Simulation summary

At the PBEsol+DMFT level, TiBi2RuO6 (R3) shows a maximum dynamically screened moment of a d shell in the paramagnetic state of 0.032 Bohr magnetons and a largest unscreened (instantaneous) d-shell local moment of 1.141 Bohr magnetons.
At the SG4 level, HgInN3O6 (R3, no. 146) shows a mh* (harmonic average over directions) of 1.401 m0.